Calculated properties

Calculations on Pd (Fm-3m, no. 225) ([111] tensile deformation with full transverse and shear relaxation) with r²SCAN (remark: a lower, probably false magnetic state was set aside; past the first instability in r2SCAN) yield an E_strain at tensile strain ε = 22.5% of 280.3 meV per atom, an E_strain at tensile strain ε = 25% of 328.9 meV per atom, an E_strain at tensile strain ε = 27.5% of 377.9 meV per atom, an E_strain at tensile strain ε = 30% of 426.9 meV per atom, an E_strain at tensile strain ε = 32.5% of 475.3 meV per atom and an E_strain at tensile strain ε = 35% of 523.0 meV per atom. With r²SCAN, we obtain for CuZn (Pm-3m, no. 221) ([111] tensile deformation with full transverse and shear relaxation) (remark: past the first instability in r2SCAN) an E_strain at tensile strain ε = 20% of 178.8 meV per atom.